HSE06 gives a neutral Hf vacancy in tetragonal Ga6ZnHf (space group P4/mmm) (32-atom cell, from the pure elements) (remark: doubtful: it includes the strain energy of another functional's geometry) a formation enthalpy of 1.82 eV.
HSE06 gives cubic In3MgCo (space group Pm-3m) a ΔEf of 0.19 eV atom⁻¹.
LDA predicts that the (101) surface of Ir5InGa4 (space group P4/mmm) (11.8 Å film) (remark: doubtful: it includes the strain energy of another functional's geometry) has an E_surf of 2.56 J/m^2.
DD-r2SCANH gives a S substitutional on O in cubic ScBa2AsO6 (space group Fm-3m) (1 in 24) a calculated largest Eg near the Fermi energy of 4.399 eV and a calculated HOMO-LUMO energy gap ΔEHL of 4.399 eV.
PBEsol predicts that a neutral Y vacancy (site 4 of 4) in Y6ScInN8 (space group P2/m) (32-atom cell, from the pure elements) has a formation enthalpy of 9.36 eV.
HSE06 gives a (110) film of ScSbSe (about 11 Å thick (on the ordered crystal's own axes), with In for the outermost Sc) a vacuum work function of 3.62 eV.
HSE06 gives monoclinic NbRhO4(001) surface (space group P2/c) (10.2 Å film) an average nearest-neighbour interatomic distance of 1.898 Å, a film thickness t from the outermost nuclear positions of 9.431 Å and a minimum distance between any two atoms of 1.811 Å.
WC gives the (100) surface of Pd5Au2Zn2 (space group C2/m) (11.2 Å film) (remark: doubtful: it includes the strain energy of another functional's geometry) an E_surf of 1.61 J/m^2.